DFT results

- Pd7ZnSb2As2 (I4/mmm): GGA-PBEsol mean density of states in a window of roughly ±0.4 eV centred on EF 0.456 states/eV per atom
- barium iridium oxide (Ba3IrO6) (C2/m), (010) surface, 6.0 Å film: GGA-PBEsol (remark: not the ground state) surface energy σ 0.6 J m⁻²
- protactinium phosphide (Pa3P4) (I-43d): HSE mean density of states in a window of roughly ±0.4 eV centred on EF 0.773 states/eV per atom
- hexagonal VSi2, (11-20) surface, 7.5 Å film: r²SCAN average nearest-neighbor distance 2.447 Å, separation of the film's two opposite outermost atomic planes 6.753 Å, minimum atomic pair distance r_min 2.396 Å
- GaS (C2/m): r2SCAN+D3(BJ) a 6.211 Å, lattice parameter b 3.586 Å, c 7.997 Å, crystal density 3.932 g/cm³, average nearest-neighbor distance 2.329 Å, mean interatomic distance between gallium and its 4 nearest neighbouring atoms 2.354 Å; vs lab value: GaS (hexagonal, P63/mmc): density 3.75 g/cm³
- calcium magnesium arsenide (CaMg5As4) (P-3m1), (11-20) surface, 4.3 Å film: r²SCAN surface energy σ 0.8 J m⁻²
- Hf6GaSb2 (P-62m): MACE-MPA-0 (machine-learned potential) mean atomic volume 21 A^3/atom
- A15 Mo3Si (Pm-3n), Rh_Mo, 1 in 24: HSE substitution energy E_sub 0.7 eV
- Ca2Zn4InGa3 intermetallic (P-4m2), neutral V_Zn (site 3 of 3), 30-atom cell: DFT-LDA mean density of states in a window of roughly ±0.4 eV centred on EF 0.376 states/eV per atom
- strontium copper iron arsenide (Sr3Cu2Fe2As4) (P-3m1), neutral Fe_Cu, 33-atom cell, from the pure elements: HSE (remark: doubtful: it includes the strain energy of another functional's geometry) defect formation enthalpy ΔHf 0.5 eV
- Ta5WRu4 intermetallic (P4/mmm), (110) surface, 6.8 Å film: HSE (remark: doubtful: it includes the strain energy of another functional's geometry) surface energy σ 2.5 J m⁻²
- magnesium nickel oxide (Mg2NiO3) (P-3m1), neutral V_O (next to 3 Mg and 3 Ni), 54-atom cell: BEEF-vdW M_tot per cell 16 Bohr magnetons, highest spin magnetic moment among all atomic sites 1.552 Bohr magnetons